First-principles data

[r2SCAN] Ir₄Ni₃Ta (I4/mmm): net magnetization = 0.16 Bohr magnetons per atom
[r2SCAN] SnTi₂O₅ (P2₁/m): net magnetization = 0.00 Bohr magnetons per atom
[HSE06] InCa₃N₃ (P6₃/m): computed direct band gap = 1.80 eV
[r2SCAN] Cu₃Hf (Pm-3m): volumetric mass density = 10.64 g/cm3, atomization energy per atom = 4.41 eV/atom, DOS at EF = 0.881 per eV per atom
[r2SCAN] ZrS2 (Fd-3m): net magnetization = 0.00 Bohr magnetons per atom
[r2SCAN] MoBiO₄ (P2/c): net magnetization = 0.00 Bohr magnetons per atom
[r²SCAN+rVV10] InGeTe₂ (10-14) (R-3m): surface energy per unit area = 0.37 J m-2
[r2SCAN] NiTiAs₂ (Pnma): compression modulus = 132 GPa
[RPBE] cubic dititanium carbide (1 0 0): DFT (RPBE) adsorption energy for O* = -3.34 eV
[r²SCAN+U] Ni₄SrO₈ (0001) (R-3m) (remark: about 3.3 eV more on a face of like energy): electron affinity χ from a semilocal functional = 1.96 eV, semilocal ionization energy = 2.48 eV
[r2SCAN] RuTeSe (P2₁3), neutral selenium vacancy: ΔM_tot per vacancy = 0.00 μB
[r2SCAN] Sr3Sc4O9 (R3), (01-15) surface: surface energy per unit area = 1.19 J m-2
[r²SCAN+rVV10] PtScSi (Pnma): compression modulus = 165 GPa
[r2SCAN] Ta₂AlO₆ (P4₂/mnm), sodium in an interstitial position: ΔM_tot of the cell on adding one Na atom = 1 μB
[r²SCAN+rVV10] Sn₃BaO₄ (P2₁/c): heat of formation = -1.79 eV/atom
[r²SCAN+rVV10] orthorhombic Ba2SiO4 (Pnma): volumetric mass density = 5.53 g/cm3, energy relative to competing phases = -83 meV atom⁻¹, atomization energy per atom = 6.28 eV/atom [observed: density 5.48 g/cm³ (Eu2+-activated phosphor)]